reaction Ru(EtCp)2(g) + 5/2 (CH3)3CNH2(g) → Ru(s) + 43/4 C2H4(g) + 5/2 HCN(g)
functional: r2SCAN+rVV10//rev-vdW-DF2
remark: this method missed its lab check, putting depositions too far uphill
reaction energy (electronic): 13.91 eV
Gibbs reaction energy at 200 °C, all gases at 1 bar each: 5.09 eV
Gibbs reaction energy at 300 °C, all gases at 1 bar each: 3.47 eV
Gibbs reaction energy at 400 °C, all gases at 1 bar each: 1.86 eV

reaction Mo(C6H6)(CO)3(g) + 3 N2O(g) → Mo(s) + C6H6(g) + 3 CO2(g) + 3 N2(g)
functional: optB88-vdW//rev-vdW-DF2
remark: this method missed its lab check, putting depositions too far uphill
reaction energy (electronic): -8.24 eV
Gibbs reaction energy at 200 °C, all gases at 1 bar each: -10.25 eV
Gibbs reaction energy at 300 °C, all gases at 1 bar each: -10.64 eV
Gibbs reaction energy at 400 °C, all gases at 1 bar each: -11.03 eV